DFT results

SnZnCs2Te3Se [Cm] by r²SCAN => ΔH_f -0.84 eV per atom
FeSr2O3(010) [Immm], 7.6 Å film by HISS => IP 3.93 eV
α-Sn [Fd-3m], Hf substituting for Sn, 1 in 32 by SevenNet-l3i5 (machine-learned potential) => ΔE_sub 1.56 eV
Nb3Ta10(010) [P-1], 10.8 Å film by r2SCAN+SOC => density of electronic states g(E) within roughly 0.2 eV on either side of the Fermi level 1.229 states/eV per atom
Pd3AsSe(001) [C2/m], 12.8 Å film by r2SCAN+rVV10 => density of electronic states g(E) within roughly 0.2 eV on either side of the Fermi level 0.582 states/eV per atom
In2NAs [Pmc2_1] by r²SCAN => lattice constant a 3.908 Å, b-axis lattice constant 6.791 Å, cell parameter along the c axis 6.397 Å, density 6.233 g/cm3, average nearest-neighbor distance 2.299 Å, shortest interatomic distance 2.183 Å
In3Au4Sb3Bi2 [Cm], neutral Au monovacancy (VAu) (next to 3 Bi and 5 Sb), 36-atom cell, from the pure elements by PET-OMat-S (machine-learned potential) (remark: doubtful) => energy of formation 0.48 eV
Sc4IrCu2In [R-3m], neutral Ir vacancy, 32-atom cell, from the pure elements by PBEsol => energy of formation 2.97 eV